compound	symmetry	functional	DOS at the Fermi level [per eV per atom]
AgZn4Al	C2/c	r²SCAN	0.21